| compound | functional | remark | result |
|---|---|---|---|
| diffusion of Mo along the (112̄1)[11̄00] symmetric tilt GB in hcp Ru | DFT (r2SCAN) | this method missed its lab check | Q = E_f + Em along [11̄00] (E_f = 0 if no defect must form) 3.25 eV; Q = E_f + Em along [112̄6̄] (E_f = 0 if no defect must form) 3.25 eV; activation energy difference relative to bulk diffusion, along the easiest direction -2.01 eV; minimum Qgb plus segregation energy, relative to lattice diffusion -2.19 eV |
| C diffusion along the Cu Σ5(001) twist GB (fcc) | DFT (r2SCAN) | this method missed its lab check; may depend on the cell's width | Q = E_f + Em along [1̄30] (E_f = 0 if no defect must form) 0.69 eV; activation energy difference relative to bulk diffusion, along the easiest direction -0.47 eV; minimum Qgb plus segregation energy, relative to lattice diffusion -1.34 eV |
| Al migration along the Σ5 (310)[001] symmetric tilt grain boundary in fcc Rh | DFT-PBEsol | the same calculation in r2SCAN missed its lab check | Q = E_f + Em along [13̄0] (E_f = 0 if no defect must form) 2.40 eV |